With scalar-relativistic LDA, we obtain for a single gas-phase pair of neutral Na and Tl atoms (lowest electronic state found, head-on collision, vs. center-of-mass energy) (remark: not checked against measurements) a closest-approach distance at 300 eV of 0.782 angstrom, a closest-approach distance at 1000 eV of 0.550 angstrom and a closest-approach distance at 3000 eV of 0.3783 angstrom.